* C26H12F6N2S4 (P-1, no. 2): rev-vdW-DF2 (remark: doubtful: it includes the strain energy of another functional's geometry) ΔE_f -0.22 eV/atom
* Cd3Mg5Se4Te4 (R3m, no. 160): DFT (r2SCAN) ΔE_f -1.01 eV/atom
* Hf6HgBi2 intermetallic (P-62m, no. 189): SevenNet-l3i5 (machine-learned potential) (remark: doubtful: it relaxed to a cell whose proportions differ from the given one's by over 8%) ΔE_f -0.08 eV/atom
* URuIn5 (P4/mmm): optB86b-vdW (remark: not the ground state; doubtful: it includes the strain energy of another functional's geometry) ΔE_f -0.03 eV/atom